crystal & symmetry & method & result \\
\hline
Ni$_5$CoFe & Imm2 & GGA-PBEsol & mass density 9.228 g cm⁻³; average distance from each atom to its closest neighbor 2.442 Å; a 2.449 Å; unit-cell parameter b 3.475 Å; length of lattice vector c 17.26 Å; average Co-site bond length (12 nearest neighbors) 2.459 Å \\
Hf2Co6C & Fm-3m & GGA-PBEsol & mass density 11.86 g cm⁻³; average distance from each atom to its closest neighbor 2.048 Å; a 7.397 Å; average distance from the Co site to its first coordination shell 1.886 Å \\
AlZnMg$_2$ & Amm2 & r²SCAN & mass density 3.154 g cm⁻³; average distance from each atom to its closest neighbor 2.722 Å; a 4.376 Å; unit-cell parameter b 3.193 Å; length of lattice vector c 10.62 Å; d$_{min}$(Zn–any atom) 2.603 Å \\
C4H6N4O3Te2 & P-1 & r2SCAN+D3(BJ) & mass density 2.968 g cm⁻³; average distance from each atom to its closest neighbor 1.299 Å; a 5.509 Å; unit-cell parameter b 9.089 Å; length of lattice vector c 9.983 Å; average distance from the Te site to its first coordination shell 1.970 Å \\
Cu$_5$Ru$_6$Co & Immm & r²SCAN & mass density 10.84 g cm⁻³; average distance from each atom to its closest neighbor 2.540 Å; a 3.595 Å; unit-cell parameter b 7.732 Å; length of lattice vector c 10.84 Å; average Ru-site bond length (12 nearest neighbors) 2.612 Å \\
CdCaGe$_2$As$_4$ & P1 & r²SCAN & mass density 4.911 g cm⁻³; average distance from each atom to its closest neighbor 2.494 Å; a 6.463 Å; unit-cell parameter b 6.475 Å; length of lattice vector c 15.19 Å; average Ca-site bond length (4 nearest neighbors) 2.948 Å \\
Ga4Bi2SeS & I-4m2 & r²SCAN & mass density 7.312 g cm⁻³; average distance from each atom to its closest neighbor 2.641 Å; a 5.734 Å; length of lattice vector c 11.16 Å; average Ga-site bond length (6 nearest neighbors) 2.848 Å \\
Al$_3$Zn$_5$La$_2$ & P-4m2 & r²SCAN & mass density 5.718 g cm⁻³; average distance from each atom to its closest neighbor 2.691 Å; a 4.343 Å; length of lattice vector c 10.56 Å; average distance from the Al site to its first coordination shell 2.617 Å \\
AgNiAs & F-43m & GGA-PBEsol & mass density 8.387 g cm⁻³; average distance from each atom to its closest neighbor 2.495 Å; a 5.761 Å; average Ag-site bond length (4 nearest neighbors) 2.495 Å \\
CaPb$_2$NAs & P4/mmm & r²SCAN & mass density 7.677 g cm⁻³; average distance from each atom to its closest neighbor 2.630 Å; a 4.986 Å; length of lattice vector c 4.729 Å; average Pb-site bond length (2 nearest neighbors) 2.493 Å \\
CuMo & Pnma & r²SCAN & mass density 9.713 g cm⁻³; average distance from each atom to its closest neighbor 2.571 Å; a 9.644 Å; unit-cell parameter b 4.278 Å; length of lattice vector c 5.287 Å; d$_{min}$(Mo–any atom) 2.584 Å \\
Ba2IrZnS6 & Fm-3m & GGA-PBEsol & mass density 5.601 g cm⁻³; average distance from each atom to its closest neighbor 2.556 Å; a 9.507 Å; average S-site bond length (2 nearest neighbors) 2.377 Å \\